First-principles data

BaYAgSe3 (Cmcm), (110) surface, 12.1 Å film
functional: LDA
remark: doubtful: it includes the strain energy of another functional's geometry
surface energy: 0.78 J/m²

InAu2Sb(11-20) surface (R-3m, no. 166), 10.4 Å film
functional: optB88-vdW
remark: doubtful: it includes the strain energy of another functional's geometry
surface energy: 0.75 J/m²